[RPBE//rev-vdW-DF2] the reaction Ir(EtCp)(cod)(g) + 30 HCOOH(g) → Ir(s) + 45 CO(g) + 51/2 H2(g) + 15 H2O(g), cod: 1,5-cyclooctadiene (remark: this method missed its lab check, putting depositions too far uphill): ΔE_rxn (electronic) = 40.57 eV, Gibbs reaction energy at 200 °C, all gases at 1 bar each = -4.33 eV, Gibbs reaction energy at 300 °C, all gases at 1 bar each = -12.06 eV, Gibbs reaction energy at 400 °C, all gases at 1 bar each = -19.82 eV
[optB88-vdW//rev-vdW-DF2] reaction 4 TiCpCl3(g) + 2 SiH4(g) → TiSi2(s) + 3 TiCl4(g) + 26/3 C2H2(g) + 8/3 CH4(g) (remark: this method missed its lab check, putting depositions too far uphill): ΔE_rxn (electronic) = 17.92 eV, Gibbs reaction energy at 200 °C, all gases at 1 bar each = 11.06 eV, Gibbs reaction energy at 300 °C, all gases at 1 bar each = 9.72 eV, Gibbs reaction energy at 400 °C, all gases at 1 bar each = 8.38 eV
[r²SCAN+rVV10//rev-vdW-DF2] reaction Ru(hfac)2(CO)2(g) + 6 (CH3)2NNH2(g) → Ru(s) + 6 CH3NCH2(g) + 6 HCN(g) + 6 CO(g) + H2(g) + 12 HF(g), hfac: hexafluoroacetylacetonate (remark: this method missed its lab check, putting depositions too far uphill): ΔE_rxn (electronic) = 13.35 eV, Gibbs reaction energy at 200 °C, all gases at 1 bar each = -7.04 eV, Gibbs reaction energy at 300 °C, all gases at 1 bar each = -10.82 eV, Gibbs reaction energy at 400 °C, all gases at 1 bar each = -14.60 eV
[r²SCAN+rVV10//rev-vdW-DF2] WF6(g) + 6 Zn(C2H5)2(g) → W(s) + 6 Zn(C2H5)F(g) + 6 C2H4(g) + 3 H2(g) (remark: this method missed its lab check, putting depositions too far uphill): ΔE_rxn (electronic) = 5.90 eV, Gibbs reaction energy at 200 °C, all gases at 1 bar each = -0.32 eV, Gibbs reaction energy at 300 °C, all gases at 1 bar each = -1.43 eV, Gibbs reaction energy at 400 °C, all gases at 1 bar each = -2.54 eV
[RPBE//rev-vdW-DF2] reaction MoCp2Cl2(g) + H2O2(g) → Mo(s) + 5/3 CpH(g) + 5/3 CO(g) + 1/6 O2(g) + 2 HCl(g) (remark: this method missed its lab check, putting depositions too far uphill): ΔE_rxn (electronic) = 0.10 eV, Gibbs reaction energy at 200 °C, all gases at 1 bar each = -2.94 eV, Gibbs reaction energy at 300 °C, all gases at 1 bar each = -3.49 eV, Gibbs reaction energy at 400 °C, all gases at 1 bar each = -4.03 eV
[optB88-vdW//rev-vdW-DF2] the reaction ZrF4(g) + 4 SiH4(g) → ZrSi2(s) + 2 SiF2(g) + 8 H2(g) (remark: this method missed its lab check, putting depositions too far uphill): ΔE_rxn (electronic) = 2.19 eV, Gibbs reaction energy at 200 °C, all gases at 1 bar each = -0.79 eV, Gibbs reaction energy at 300 °C, all gases at 1 bar each = -1.35 eV, Gibbs reaction energy at 400 °C, all gases at 1 bar each = -1.93 eV